Simulation summary

## Zr2MoAg (No. 123)
HSE06 results
DOS within ~0.2 eV of EF: 0.671 states/eV per atom
average Fermi velocity: 4.516 10⁵ m/s

## Hf4RuAl (No. 97)
r2SCAN results
DOS within ~0.2 eV of EF: 0.914 states/eV per atom
Voigt–Reuss–Hill shear modulus: 38.66 GPa
Young's modulus (Voigt–Reuss–Hill average): 105.7 GPa
single-crystal elastic constant C11: 191.7 GPa
single-crystal elastic constant C12: 125.9 GPa
single-crystal elastic constant C13: 95.67 GPa

## SrAu2Al3 (No. 191)
AM05 results
DOS within ~0.2 eV of EF: 0.336 states/eV per atom

## 1T-manganese diselenide, +2.25% biaxial strain parallel to (0001)
r²SCAN+rVV10 results
DOS within ~0.2 eV of EF: 0.267 states/eV per atom
average Fermi velocity: 4.895 10⁵ m/s
near-EF spin polarization: 76.87 %
largest on-site spin moment: 3.524 μ_B
strain energy: 6.665 meV atom⁻¹
average in-plane stress (σxx + σyy)/2 (tensile > 0): 2.240 GPa
expt.: unstrained MnSe2 (cubic, Pa-3): ordered moment 5 μB (for Mn, 4.2 K)

## Sr2Ir2GaSn (No. 99)
WC results
DOS within ~0.2 eV of EF: 0.549 states/eV per atom

## rock-salt tantalum carbide (No. 225), +2.25% shear deformation between [001] and [110]
r²SCAN-L results
DOS within ~0.2 eV of EF: 0.320 states/eV per atom
average Fermi velocity: 9.306 10⁵ m/s
strain energy: 3.294 meV atom⁻¹
σ_shear: 4.250 GPa

## Al3B2As4Sb (No. 160)
EV93 results
DOS within ~0.2 eV of EF: 0.046 states/eV per atom

## HfZrO (P3m1), +2.4% shear strain between [0001] and [1-100]
r2SCAN results
DOS within ~0.2 eV of EF: 0.248 states/eV per atom
average Fermi velocity: 6.174 10⁵ m/s
free-carrier plasma energy averaged over all directions: 4.221 eV
bulk resistivity × MFP, directional mean: 18.70 10⁻¹⁶ Ω m²
strain energy: 3.152 meV atom⁻¹
σ_shear: 2.660 GPa

## Ru3Zn (No. 187), +2% biaxial strain parallel to (10-10)
SCAN+rVV10 results
DOS within ~0.2 eV of EF: 0.527 states/eV per atom
average Fermi velocity: 5.282 10⁵ m/s

## MoW3 (No. 71), +2% biaxial strain parallel to (010)
HSEsol results
DOS within ~0.2 eV of EF: 0.346 states/eV per atom
average Fermi velocity: 8.553 10⁵ m/s
strain energy: 22.08 meV atom⁻¹
average in-plane stress (σxx + σyy)/2 (tensile > 0): 11.05 GPa

## Ti2MoC (No. 12)
rev-vdW-DF2 results
DOS within ~0.2 eV of EF: 0.699 states/eV per atom
average Fermi velocity: 3.257 10⁵ m/s

## face-centered cubic silver, uniaxially strained by +1.6% along [111], zero transverse strain
WC results
DOS within ~0.2 eV of EF: 0.273 states/eV per atom
average Fermi velocity: 13.95 10⁵ m/s
free-carrier plasma energy averaged over all directions: 8.990 eV
ωp (basal plane): 9.007 eV
intraband plasma energy for polarisation parallel to the c axis: 8.958 eV
bulk resistivity × MFP, directional mean: 8.638 10⁻¹⁶ Ω m²
expt.: unstrained Ag (Fm-3m): plasma energy 9.2 eV (Drude plasma energy), plasma energy 9.02 eV (Drude fit to optical data), plasma energy 9.2 eV (optical constants)